Simulation summary

[DFT-PBE] stishovite (silica) (space group P4_2/mnm): energy difference ΔE with respect to the Pna21 phase = 194.9 meV atom⁻¹